Computed values

DFT (r2SCAN) gives the (001) surface of PdSe (P42/mmc) a work function φ of 5.42 eV.
DFT (r2SCAN) gives the (100) face of CuNiO$_{2}$ (#12) a valence band maximum below the vacuum level of 4.96 eV.
DFT (r2SCAN) predicts that Fe2TaSi (Fm-3m) has a formation energy of -0.29 eV atom⁻¹.
DFT (r2SCAN) gives the (101) face of K$_{2}$TaNbO$_{6}$ (#99) an E$_{surf}$ of 1.02 J/m^2.
RPBE predicts that the (0001) face of Zr$_{3}$Ru$_{4}$Bi (#166) (remark: on the Ru side of (0001), next to Ru and Zr) has a dissociation barrier of adsorbed N$_{2}$ (RPBE) of 0.65 eV, a DFT-RPBE energy of side-by-side N$_{2}$ dissociation products of -1.46 eV and a N$_{2}$ dissociation TS energy (RPBE) of -0.28 eV.
DFT (r2SCAN) gives TaCoNi$_{2}$ (#59) a ρ$_{calc}$ of 12.29 g cm⁻³, a ΔE vs. competing phases of 4 meV per atom, a cohesion energy of 5.76 eV atom⁻¹ and a density of states at the Fermi energy of 0.39 per eV per atom.
HSEsol gives C$_{51}$O (#146) a formation energy of 0.10 eV atom⁻¹.
PET-MAD corrected by r2SCAN predicts that norsethite BaMg(CO$_{3}$)$_{2}$ (#166) (temperature: 1620) has a spread in axial thermal expansivity (largest minus smallest) from 300 to 1620 K, by molecular dynamics with an interatomic potential corrected by density functional theory of 37.8 ppm/K.
hybrid DFT (HSE06) gives GdHg$_{3}$Cd$_{12}$PS$_{15}$ (#160) a theoretical band gap of 1.72 eV.
DFT (r2SCAN) predicts that Hf$_{4}$Ta$_{4}$GeSi$_{8}$As$_{3}$SeS$_{3}$ (#8) has an elongation of the crystal's equilibrium form of 1.09, an equilibrium morphology flatness of 5.68, a Wulff area fraction of the main facet family of 73 %, an average surface energy γ$_{avg}$ of the Wulff particle of 0.60 J/m^2, an energy of formation for a particle 5 nanometres in size of -0.703 eV atom⁻¹ and an equilibrium morphology sphericity of 0.57.
DFT (r2SCAN) predicts that SrLa2O4 (Fd-3m) has a modulus of rigidity of 33 GPa and an elastic modulus of 88 GPa.
DFT (r2SCAN) gives Ni$_{5}$Zn$_{8}$ (#217) a magnetization M of 0.00 μB/atom.